Formula  Symmetry  System  Functional  Theoretical direct gap E_g,dir [eV]  Strain energy per atom [meV atom⁻¹]  Uniaxial stress (tension positive) [GPa]
Mg₃CdO₄  Pmmm, #47  +1.5% uniaxial strain along [100], other dimensions held  hybrid DFT (HSE06)  4.342  2.124  4.306